Simulation summary

formula	method	remark	0 K thermochemical threshold energy [eV]
negative-ion formation pathway La(OH) + e⁻ → OH⁻ + La in the gas phase	PBE0-D3(BJ)//ωB97X-D3(BJ)	not checked against measurements; an atom's spin-orbit lowering may be too small	3.63
dissociative electron attachment to gas-phase SrCl yielding Cl⁻ and Sr	CCSD(T)//ωB97X-D3(BJ)	not checked against measurements	0.63
gas-phase dissociative ionization e⁻ + GaMe(O2CH) → GaMe⁺ + O2CH + 2 e⁻	ωB97M-V//ωB97X-D3(BJ)	not checked against measurements	10.96
gas-phase dissociative electron attachment e⁻ + Mo(NtBu)2(OH) → Mo(NtBu)2⁻ + OH	ωB97M-V//ωB97X-D3(BJ)	not checked against measurements	3.43